DFT results

[r²SCAN] LiSc₈N₄H₇F₂₀ in P1, no. 1: hole polaron level depth (ε_pol − E_VBM) = 3.04 eV, hole self-trapping energy = 1.51 eV